Formula; System; Functional; Remark; Result
ZrSiO₄ in non-crystalline form; reaction Zr-O + H2O → Zr-OH + H-O of one molecule with one Zr-O bond, at one 1.99 Å bond picked as typical, with the attacked Zr bonded to 8 O, and the leaving O to 1 Si and 1 Zr at an angle of 160° to the bond, at the transition state; r²SCAN+rVV10; "a learned potential made the glass; other bonds change too; the attacked bond doesn't fully break; a higher saddle may lie on the way"; "Bader charge of the attacked Zr 2.69 e; Bader charge of the leaving O -1.47 e; Bader charge of the molecule's O -1.28 e; Bader charge of the transferred H 0.66 e"
Zr₂Al₂O₇ in non-crystalline form; reaction Zr-O + HF → Zr-F + H-O of one molecule with one Zr-O bond, at one 2.38 Å bond picked as typical, with the attacked Zr bonded to 7 O, and the leaving O to 1 Al and 3 Zr at angles of 87°, 90° and 129° to the bond, in the product; r²SCAN+rVV10; "a learned potential made the glass; other bonds change too; the molecule splits at another bond first"; "Bader charge of the attacked Zr 2.64 e; Bader charge of the leaving O -1.40 e; Bader charge of the molecule's F -0.87 e; Bader charge of the transferred H 0.64 e"
ZrO₂ in non-crystalline form; reaction Zr-O + HCl → Zr-Cl + H-O of one molecule with one Zr-O bond, state: pre-reaction complex, site: one bond selected for low TS energy, length: 2 Å, attacked Zr neighbours: 6 O, leaving O neighbours: 2 Zr, bond angle at leaving O: 146°; r²SCAN+rVV10; "a learned potential made the glass; other bonds change too"; "Bader charge of the attacked Zr 2.63 e; Bader charge of the leaving O -1.33 e; Bader charge of the molecule's Cl -0.34 e; Bader charge of the transferred H 0.31 e"